ordered Hf0.5Zr0.5O2 (Pc), nitrogen substitutional on oxygen, O site, 2 Hf + 2 Zr neighbours at a mean 2.19 Å, net moment 1 μB at charge +6 and 0 μB at charge +5
functional: r²SCAN
remark: it has rearranged away from the named sites; one charge is never the lowest (negative U); an unsure charge correction; one charge would lose its carrier to a band; a lower structure may be missing; the host also self-traps holes; such barriers missed their lab check, and real ones can be far lower
Eb,p (classical, CC diagram, q = +5 before capture): 0.58 eV

m-hafnium(IV) oxide, defect pair of a titanium substitutional on hafnium and an interstitial lithium atom, net spin moment: 1 μB for charge 0, 2 μB for charge -1
functional: HSE
remark: such barriers missed their lab check, and real ones can be far lower
height of the crossing point above the initial-state minimum in the configuration coordinate diagram, electron capture at q = 0: 0.00 eV
Marcus barrier for electron capture in charge state 0: 0.00 eV